Computed values

Within HSE, ScInTe3 [R3m] is found to have a computed VBM–CBM gap of 1.24 eV. Within r²SCAN, IrYO5 [C2/c, no. 15] is found to have an elongation of the equilibrium crystal shape of 1.45, a flatness of the Wulff construction of 1.225, an area fraction of the dominant facet family in the Wulff shape of 48 %, a mean surface energy of the equilibrium morphology of 0.63 J m-2, a formation energy at a particle size of 5 nm of -1.605 eV per atom and an equilibrium crystal shape (ECS) sphericity Ψ of 0.83. Within r²SCAN+D4, BiSbS3 [Pnma, no. 62] is found to have a mass per unit volume of 5.62 g/cc and a formation energy with respect to competing phases of 4 meV per atom. Within HSE, Hg2GeS4 [I-42m, no. 121] is found to have a net magnetization of 0.00 μ_B/atom.